DFT results

rVV10 run on HfSe6TiZr [P3m1], cell parameters taken from HfZrTiS6 finished: minimum optical phonon frequency ω_min at the Γ point (imaginary modes negative) = 34.15 cm-1
PBE0 run on AgTeTl [Pnma], ε_biax = -0.8% in the (001) plane finished: calculated smallest valence-to-conduction band gap at the same k-point = 1.746 eV